Calculated properties

the reaction Al(Me-amd)I2* → Al(Me-amd)I* + I* on Al/Co-terminated CoAl(110), Me-amd: N,N'-dimethylacetamidinate | harmonic transition-state theory on rev-vdW-DF2 (remark: this method missed its lab check on barriers; an adsorbate has partly split) | log10 of the forward rate constant in s⁻¹ at 200 °C: 11.1 | log10 of the forward rate constant in s⁻¹ at 300 °C: 11.4 | log10 of the forward rate constant in s⁻¹ at 400 °C: 11.5
In-Ga-Zn oxide (amorphous, 2:2:1 metal atomic ratio), O atom (bonded to 1 In, 1 Ga and 2 Zn; 2.98 Å from the defect) at interstitial H (charge -1; as a hydroxyl; nearest metals In at 2.5 Å, In at 2.7 Å, Ga at 2.8 Å, In at 2.8 Å and In at 2.9 Å) | r2SCAN (remark: such values missed their lab check; a learned potential made the glass; metals trap two of the electrons, and in HSE06 such forms are almost never as stable as charge +1) | C_Q(¹⁷O): 2.38 MHz | asymmetry parameter η of the electric field gradient tensor: 0.46
clean m-HfO2(-111), F atom (bonded to 2 Hf of the surface) of reacted F2 (split into 2 × F (on Hf)), 0.76 nm⁻² coverage | PBEsol ΔSCF on r2SCAN+rVV10 geometries (remark: its lab check passed, but had no case like this; other products may be lower) | BE(F 1s) relative to E_vac of the surface prior to adsorption (single-line experimental calibration): 689.88 eV
an intermediate of the gas-phase ligand exchange AlF3 + AlCl3 → AlClF2 + AlCl2F, singlet, with both the old and the new bonds | ωB97X-D3(BJ) | Al–F distance (bond formed in the reaction): 1.80 Å | Mayer bond order of the Al–F bond formed in the reaction: 0.62